Computed values

rhombohedral HgHfF6 in R-3 by r²SCAN0 -> net spin moment 0.00 μ_B/atom
monoclinic AgIrF7 in C2/m by r2SCAN meta-GGA (remark: the magnetic order is undecided) -> net spin moment 0.22 μ_B/atom
rhombohedral WO2F2 in R3m by r²SCAN+rVV10 -> net spin moment 0.00 μ_B/atom
monoclinic IOCl5 in Cm by r²SCAN+D4 -> net spin moment 0.00 μ_B/atom
cubic LiHfPdTl in F-43m by r²SCAN+rVV10 -> net spin moment 0.00 μ_B/atom
Al2O3 in P-31c by HSE06 hybrid DFT -> net spin moment 0.00 μ_B/atom
BiAlBr6 in C2/m by r²SCAN+D4 -> net spin moment 0.00 μ_B/atom
SrReO3 in Pm-3m by r2SCAN meta-GGA -> net spin moment 0.00 μ_B/atom
trigonal Gd2MgAu3 in P-3m1 by DFT (PBE) -> net spin moment 0.00 μ_B/atom
RbZnP3O9 in R32 by r2SCAN meta-GGA -> net spin moment 0.00 μ_B/atom
1T-Li2MnO2 by DFT (PBE) -> net spin moment 0.00 μ_B/atom
tetragonal LiMn2NI2 in I4mm by r2SCAN meta-GGA -> net spin moment 0.00 μ_B/atom
Na5MgSiAs in P-3m1 by DFT (PBE) -> net spin moment 0.00 μ_B/atom
WMoO6 in P21 by r²SCAN+U -> net spin moment 0.00 μ_B/atom
monoclinic CoThI4Br2 in C2 by r²SCAN+U (remark: the magnetic order is undecided) -> net spin moment 0.00 μ_B/atom
tetragonal V3As2O9 in P4bm by r²SCAN+U+rVV10 (remark: the magnetic order is undecided) -> net spin moment 0.07 μ_B/atom
tetragonal Rb2CaPbBr6 in P4/m by r²SCAN+rVV10 -> net spin moment 0.00 μ_B/atom
rhombohedral Rh2S3 in R-3c by r2SCAN meta-GGA -> net spin moment 0.00 μ_B/atom
orthorhombic K2Hg3Se4 in C222 by HSE06 hybrid DFT -> net spin moment 0.00 μ_B/atom
beta-K2SO4 by r2SCAN meta-GGA -> net spin moment 0.00 μ_B/atom
rhombohedral KInS2 in R-3m by r2SCAN meta-GGA -> net spin moment 0.00 μ_B/atom
Li2Ni3MnO8 in R-3m by r2SCAN meta-GGA -> net spin moment 0.21 μ_B/atom
tetragonal HoNb2Ru4Ge2 in P4/mmm by DFT (PBE) (remark: 4f moments left out) -> net spin moment 0.00 μ_B/atom
La2MgBi4 in P-4m2 by r2SCAN meta-GGA -> net spin moment 0.00 μ_B/atom
Cd3GaSb3 in Cm by r²SCAN+rVV10 -> net spin moment 0.00 μ_B/atom
trigonal Sc2TaCu2P4 in P-3m1 by r2SCAN meta-GGA -> net spin moment 0.00 μ_B/atom
tetragonal CsRbThBr6 in I-4 by r²SCAN+rVV10 -> net spin moment 0.00 μ_B/atom
cubic LiTlBaMgF6 in F-43m by HSE06 hybrid DFT -> net spin moment 0.00 μ_B/atom
V5C3H2 in R-3m by r2SCAN meta-GGA -> net spin moment 0.00 μ_B/atom
rhombohedral Li3CoCr3O8 in R-3m by r²SCAN+U (remark: the magnetic order is undecided) -> net spin moment 0.00 μ_B/atom
Al9O3N7 in R3m by r2SCAN meta-GGA -> net spin moment 0.00 μ_B/atom
KNiO2 in P41212 by r²SCAN+U -> net spin moment 0.00 μ_B/atom